- a-HfO$_{2}$ with an OH site density of 6.7 sites/nm², reaction HfCl4 → HfCl3* + Cl* at a full inhibitor layer of 1,2-ethanedithiol (bound by ethanedithiol + OH* → C2H5S2* + H2O; 3.3 per nm²), 1.19 nm² surface unit cell, gas-phase pressure of 10 Pa: transition-state theory on optB88-vdW//r2SCAN+rVV10 (remark: not checked against measurements; one patch of a glass that a learned potential made; with estimated vibrations) log10 of the first-order rate constant for reaction of the adsorbed species, in s⁻¹, at 250 °C 2.1
- bare tungsten(110), reaction MoO2Cl2 → MoOCl2* + O* at a full inhibitor layer of ethanol (bound by EtOH → C2H5O* + ½ H2; 6.7 per nm²), less one molecule per cell,, 1.48 nm² surface unit cell, gas-phase pressure of 10 Pa: transition-state theory on optB88-vdW//r2SCAN+rVV10 (remark: not checked against measurements; from a constrained structure, not a true saddle; the adsorbed precursor is ionized, so this holds only at about one per cell; the reference layer relaxed to a lower form; the top may be a constrained point on the way into the layer; the top of the way in, as none of the reaction's own was located; with estimated vibrations) log10 of the first-order rate constant for reaction of the adsorbed species, in s⁻¹, at 400 °C 12.2